According to PBEsol, YSeO₃F (010) in P2₁/m, No. 11 (14.0 Å thick layer) has a valence band maximum below the vacuum level of 6.75 eV.

At the HSE06 level, a (112̄0)-oriented film of InAl₂NAs₂ (approximately 8 Å thick, indexed in the unit cell of the ordered structure) (remark: doubtful: the k-points may have missed a band edge, or a crossing of bands) shows a valence band maximum below the vacuum level of 5.76 eV.

At the r2SCAN+D3(BJ)-ATM level, RbAu₂PSe₄ (100) in I222, No. 23 (12.8 Å thick layer) shows a valence band maximum below the vacuum level of 4.83 eV.

At the HSE06 level, a 2D form of WTe₂ shows a valence band maximum below the vacuum level of 5.00 eV.

At the r2SCAN level, a 2D form of YInI₆ in C2, No. 5 (2-layer) shows a valence band maximum below the vacuum level of 6.78 eV.

At the HSE06@PBE level, KCNSe (010) in Pbcm, No. 57 (6.7 Å thick layer) shows a valence band maximum below the vacuum level of 6.35 eV.

At the HSEsol level, Li₂PbO₃ (010) in C2/c, No. 15 (13.9 Å thick layer) shows a valence band maximum below the vacuum level of 6.39 eV.

According to HSE06, a (001)-oriented film of Ba₄PbAt₄ (~11 Å thick, indexed on the ordered crystal's axes, outermost At replaced by Cl) has a valence band maximum below the vacuum level of 2.67 eV.

According to SG4, Cd₂Hg₂ZnSe₅ (100) in I4̄m2, No. 119 (8.5 Å thick layer) has a valence band maximum below the vacuum level of 5.30 eV.

According to r2SCAN+D4, Mg₂Zn₃S₅ (100) in Imm2, No. 44 (5.8 Å thick layer) has a valence band maximum below the vacuum level of 6.28 eV.

At the HSE06 level, Rb₂Pd₃S₄ (010) in Fddd, No. 70 (5.4 Å thick layer) shows a valence band maximum below the vacuum level of 3.86 eV.

According to BEEF-vdW, the (001) surface of RbNaCdO2 in C2/c (4.8 Å film) has a valence band maximum below the vacuum level of 3.07 eV.

According to PBEsol, CdHg₂S₃ (100) in Cmc2₁, No. 36 (6.2 Å thick layer) has a valence band maximum below the vacuum level of 5.96 eV.

At the r2SCAN level, Pb on the Sn site in a sheet of Hf₂SnSe₆ (substitution level 1/4) shows a valence band maximum below the vacuum level of 6.18 eV.

At the HISS level, Gd₃CuO₆ (110) in P1̄, No. 2 (8.8 Å thick layer) shows a valence band maximum below the vacuum level of 7.07 eV.

According to r2SCAN, KFeMo₂O₈ (101̄0) in P3̄m1, No. 164 (4.9 Å thick layer) has a valence band maximum below the vacuum level of 5.68 eV.

At the r2SCAN level, alpha-GaBr₂ (001) in Pnna, No. 52 (10.0 Å thick layer) shows a valence band maximum below the vacuum level of 6.93 eV.

According to r2SCAN+SOC, the (010) surface of Ba2N2F in C2/c (8.2 Å film) has a valence band maximum below the vacuum level of 1.29 eV.

According to r2SCAN, CdZn₂Te₃ (010) in Imm2, No. 44 (19.7 Å thick layer) has a valence band maximum below the vacuum level of 5.44 eV.

At the r2SCAN level, the (11-20) surface of Sr2AsCl in R-3m (11.1 Å film) shows a valence band maximum below the vacuum level of 3.53 eV.

According to r2SCAN, Cs₃NaTe₄ (010) in Immm, No. 71 (12.9 Å thick layer) has a valence band maximum below the vacuum level of 3.17 eV.

At the PBEsol level, CdGaSbSe (112̄0) in R3m, No. 160 (19.4 Å thick layer) shows a valence band maximum below the vacuum level of 4.89 eV.

According to LDA, HgGaSbTe (112̄0) in R3m, No. 160 (11.1 Å thick layer) has a valence band maximum below the vacuum level of 4.98 eV.

At the EV93 level, RbCl₂F (110) in P4/mmm, No. 123 (14.0 Å thick layer) shows a valence band maximum below the vacuum level of 5.93 eV.